Al2Ge2TeO10 (P4_2/mnm) was studied in DD-r²SCANH with spin-orbit coupling, where its calculated band gap equals 5.13 eV.
EuZnIn12Se7S7 (R3) was studied in DFT-HSE06, where its calculated band gap equals 1.12 eV.
Within DFT-HSE06, SrNb6O16 (Amm2) is found to have a calculated band gap of 3.15 eV.
Within DFT-HSE06, KSrCaYTe4 (R3m) is found to have a calculated band gap of 0.80 eV.
RbNaAl2Se4 (C2) was studied in DFT-HSE06, where its calculated band gap equals 3.46 eV.
Within r²SCAN+rVV10, K3Cu3P2 (R-3m) is found to have a calculated band gap of 1.39 eV.
Within DFT-HSE06, SrCaCdF6 (P4/nmm) is found to have a calculated band gap of 6.02 eV.
GaTi4Ge2SbO16 (Pmma) was studied in DFT-HSE06, where its calculated band gap equals 2.95 eV.
zinc selenate (ZnSeO4) (Pnma) was studied in G0W0 with spin-orbit coupling, where its calculated band gap equals 5.41 eV.
AuAlF8 (Pccn) was studied in DFT-HSE06, where its calculated band gap equals 3.70 eV.
Within DFT-HSE06, K2Zn3H8 (P21/c) is found to have a calculated band gap of 4.71 eV.
Sr4Cu2MgTe2Se2F4 (P-4m2) was studied in DFT-HSE06, where its calculated band gap equals 2.11 eV.